DFT results

According to HSE06, the molecular O₂ interstitial defect in a-Ga₂O₃ (remark: a learned potential made the glass; not checked against measurements, and a related check on crystals missed) has a standard deviation over sites beside voids of the effective correlation energy U of 0.62 eV.